formula; case; functional; remark; shortest Mo-W bond length between adsorbate and surface [Å]; shortest Cl-W bond length between adsorbate and surface [Å]; shortest O-W bond length between adsorbate and surface [Å]; largest Mo-Cl bond length change, adsorbed minus free molecule [Å]; largest Mo-O bond length change, adsorbed minus free molecule [Å]
MoO2Cl2 adsorbed on bare tetragonal W2N(001), of the β-Mo2N type; coverage 0.68 per nm², intact; r2SCAN+rVV10; the surface is metastable, as it has a lower form; 2.86; 2.45; 1.94; 0.269; 0.196